| crystal | symmetry | method | remark | ΔH_f [eV atom⁻¹] |
|---|---|---|---|---|
| tetragonal TaSbO5 | I4mm | DFT-PBEsol | - | -1.90 |
| trigonal ordered Hf0.5Zr0.5N | P-3m1 | DFT (r2SCAN) | - | -1.96 |
| orthorhombic GeSb2Se2Te2 | Pmm2 | DFT (r2SCAN) | doubtful: it includes the strain energy of another functional's geometry | -0.06 |
| monoclinic Si3Se2O4 | C2 | MACE-MPA-0 (machine-learned potential) | - | -1.90 |
| tetragonal ordered Si0.5Ge0.5O2 | P-421m | DFT-PBE | - | -2.09 |
| cubic ordered Ga0.5Al0.5Ni | Fm-3m | DFT (r2SCAN) | - | -0.52 |
| orthorhombic Pb2TiSnO6 | Pmm2 | revPBE | doubtful: it includes the strain energy of another functional's geometry | -1.71 |
| SnGeSiN4 | Pm | SevenNet-l3i5 (machine-learned potential) | - | -0.19 |
| tetragonal HfNb4N5 | I4/mmm | MACE-MPA-0 (machine-learned potential) | - | -1.16 |
| rhombohedral Ag4Rh2HgSi | R3m | optB88-vdW | - | -0.01 |
| cubic ZrSn5N8 | F-43m | PET-OMAD-S (machine-learned potential) | - | -0.21 |
| rhombohedral Sr2CaGa3Si3H3 | R3 | PET-OMat-S+D3(BJ) (machine-learned potential) | - | -0.46 |
| orthorhombic SnHfSe4 | Cmmm | DFT-PBEsol | doubtful: it includes the strain energy of another functional's geometry | -0.66 |
| trigonal ZrWN2 | P-3m1 | DFT-PBE | - | -0.75 |
| ScInAlN3 | P4mm | PET-OMat-S (machine-learned potential) | - | -0.82 |
| cubic ReTe2 | Pa-3 | TPSS | doubtful: it includes the strain energy of another functional's geometry | 0.29 |
| tetragonal Sn2ZrTiO6 | P4/mmm | WC | - | -2.43 |
| Ta5Ge3 | I4/mcm | DFT-PBEsol | - | -0.41 |
| La2AlGaO6 | P4/mmm | MACE-MPA-0 (machine-learned potential) | - | -3.12 |
| GaB4N3As2 | R3m | DFT-PBE | doubtful: it includes the strain energy of another functional's geometry | -0.02 |
| rhombohedral Mg2Au3Zn | R-3m | MACE-MPA-0 (machine-learned potential) | - | -0.36 |
| monoclinic CoAgCu4 | Cm | DFT-PBEsol | - | 0.22 |
| monoclinic Ga5AlP5As | Cm | DFT (LDA) | - | -0.27 |
| ZrTiSi2 | Pmc21 | PW91 | doubtful: it includes the strain energy of another functional's geometry | -0.79 |
| tetragonal PbSnSeTe | P4/mmm | vdW-DF-cx | - | -0.43 |
| tetragonal TiTaNbN3 | I4mm | DFT-PBEsol | - | -1.43 |
| tetragonal SrTi2ZrO6 | P4/mmm | MACE-MPA-0 (machine-learned potential) | - | -2.93 |
| Nb3TaSi8 | C222 | DFT-PBE | - | -0.51 |
| trigonal SiGe2C | P3m1 | r2SCAN+rVV10 | - | 0.73 |
| NaLi3H8N4 | I-4 | PET-OMAD-S (machine-learned potential) | - | -0.54 |
| Sn2Zn3O5 | R3m | MACE-MPA-0 (machine-learned potential) | - | -1.33 |
| tetragonal SnWO5 | I4mm | DFT (r2SCAN) | - | -1.85 |